Calculated properties

| formula | space group | system | theory | remark | result |
|---|---|---|---|---|---|
| NaBi(110) surface | P4/mmm | 4.8 Å film | MACE-MPA-0 (machine-learned potential) | - | γ_surf 0.24 J/m^2 |
| RbKH2 | R-3m | (11-20) surface, 8.3 Å film | GGA-PBE | - | valence band maximum below the vacuum level 3.33 eV |
| HfZrTi2Si3Ge | Pm | - | PET-OMAD-S (machine-learned potential) | - | ΔE_f -0.85 eV/atom |
| MgZn3Ge2Si2N8 | P1 | - | PET-OMat-S (machine-learned potential) | - | B_0 171 GPa |
| TlIn3S4 | I-42m | - | PET-OMat-S (machine-learned potential) | - | mean atomic volume 26.6 Å³ per atom |
| Ta3NbSi4C8 | P3m1 | - | PET-MAD-S 1.6 (machine-learned potential) | - | C44 86.38 GPa; Poisson's ratio (Hill) 0.273 |
| TiIrO4(100) surface | Cmmm | 9.6 Å film | GGA-PBEsol | - | ⟨d_NN⟩ 1.922 Å; film thickness measured between the outermost atomic centers 8.791 Å; shortest nearest-neighbor distance 1.845 Å |
| Sn2SSe | Pmc2_1 | nanosheet, 1 layer | PET-OMat-S (machine-learned potential) | doubtful: it includes the strain energy of another functional's geometry | ΔE_f -0.41 eV/atom |
| SnGeSSe(11-20) surface | R3m | 4.0 Å film | r2SCAN meta-GGA | - | γ_surf 0.16 J/m^2 |
| MoS3 (molybdenum trisulfide) | Imma | Mo_S× (3-fold site), 32-atom cell | GGA-PBEsol | - | DOS within ~0.4 eV of E_F 0.566 states/eV per atom |
| CuGaSeS | P4/mmm | - | GGA-PBEsol | - | length of lattice vector a 3.603 Å; c 5.136 Å; ρ_calc 6.085 g/cm³; ⟨d_NN⟩ 2.548 Å; mean separation ⟨d⟩ between selenium and its 6 closest neighbors 2.554 Å; mean separation ⟨d⟩ between sulfur and its 6 closest neighbors 2.554 Å |
| BiCuSeO | P4/nmm | Bi_Cu×, 32-atom cell | r2SCAN meta-GGA | - | average outward displacement of the defect's nearest neighbors 0.220 Å; maximum displacement of a host atom from its unrelaxed position 0.316 Å |